Calculated properties

formula  space group  method  magnetic moment per atom [μB per atom]
rhombohedral CrHfMn3Ti  R-3m  r²SCAN  0.55
Mg2Al2O5  P-1  r²SCAN  0.00